Simulation summary

HfW2N [P4/nmm]
functional: DFT-r2SCAN
DOS within ~0.2 eV of E_F: 0.440 states/eV per atom